monoclinic Sn₂TeSe₂S₄ [C2] by rVV10 -> atomic volume 25.5 Å^3/atom
tetragonal Sr₂ZnTe₂F₂ [P4̄m2], +1.2% biaxial strain parallel to (100) by SevenNet-0+D3(BJ) (machine-learned potential) -> atomic volume 24.0 Å^3/atom
In2Ga2PSbN2 [Pm] by PET-OMat-S (machine-learned potential) -> G_Hill 38.75 GPa, modulus of elasticity (Hill average) 99.13 GPa, highest Γ-point phonon frequency of the simulation cell 490.9 cm⁻¹, Poisson's ratio from the Hill-averaged bulk and shear moduli 0.279, polycrystalline longitudinal elastic wave velocity v_l 4.679 km/s, polycrystalline shear wave velocity 2.590 km/s
monoclinic Cu₂HgGeS₃Te [Cm] by rVV10 (remark: doubtful: it includes the strain energy of another functional's geometry) -> enthalpy of formation -0.26 eV/atom
orthorhombic Ga₃InNAs₃ [Amm2] by r²SCAN -> atomic volume 21.0 Å^3/atom
rhombohedral K₄CdP₂ [R3̄m] by PET-OMAD-S (machine-learned potential) -> atomic volume 35.0 Å^3/atom
rhombohedral Al₅NP₃As [R3m] by r²SCAN -> enthalpy of formation -0.66 eV/atom
hexagonal NaZnAs [P6₃/mmc] by HSE06 -> computed minimum direct band gap 1.318 eV
Ga4AsPSb2 [I-4] by LDA -> CBM effective mass 0.03 m₀
trigonal HgZn₅S₆ [P3m1] by PET-MAD-S 1.6+D3(BJ) (machine-learned potential) -> B_0 74 GPa
orthorhombic SrAgZn₂Ga [Imm2] by PET-OMAD-S (machine-learned potential) -> atomic volume 20.4 Å^3/atom
CaPtF [R-3m] by PBEsol -> atomic volume 18.5 Å^3/atom
rock-salt InN, [111] axis strained by +1%, remaining dimensions unchanged by PBEsol -> computed band gap 0.00 eV; vs measured: unstrained InN (wurtzite, P63mc): band gap 0.7 eV (298 K, approximate)
tetragonal CsCd₄P₂As [P4/mmm] by LDA (VWN) -> computed minimum direct band gap 0.297 eV
Cs2Pd3Se4 [Fmmm] by MACE-MPA-0 (machine-learned potential) -> atomic volume 30.2 Å^3/atom
tetragonal AgGa₄AlSe₈ [P4̄2m] by r2SCAN+SOC -> computed minimum direct band gap 1.131 eV